[r2SCAN meta-GGA] Mg₁₄CrCu in Amm2, no. 38: magnetic moment = 0.0 Bohr magnetons per atom